With r2SCAN+rVV10, we obtain for a Sc atom (bonded to 15 C) of gaseous tris(cyclopentadienyl)scandium (ScCp3) (isolated molecule) a shortest Sc–C bond of 2.52 Å and a longest Sc–C bond of 2.65 Å.